Formula	Symmetry	Case	Method	DFT-RPBE adsorption energy Ead of molecularly adsorbed NH3 [eV]
Fe2PrSi2	I4/mmm, tetragonal	(001)-oriented surface	RPBE	-0.47